Calculated properties

1. Mn at the symmetric tilt GB in hcp Ru with boundary plane (10-11) and tilt axis [1-210], substitutional (Ru replaced), solute loading 1.52 atoms per nm²: r²SCAN + Landauer transport (remark: this method missed its lab check on pure metals' clean boundaries; the functionals differ widely on the added resistance; what a magnetic solute adds depends strongly on the functional; the functionals differ on the solute's moment; may not be converged) change in specific resistance relative to the clean grain boundary 0.085 fΩ m², AR 0.369 fΩ m², electron reflection coefficient R (mean) 37.5 %, Landauer G/A 1.016 ×10¹⁵ S/m²
2. Pca2₁ Hf0.5Zr0.5O2 with 18.8% Sm on cation sites, compensated by vacancies on 4.69% of O sites, zero stress, one Hf13Zr13Sm6O61 special quasirandom structure (SQS): HSE06 hybrid DFT (remark: not checked against measurements; the polar phase is strongly distorted; a more distorted form of the stress-free polar phase is lower; 4f levels left out) computed E_gap (counting any defect levels) 5.36 eV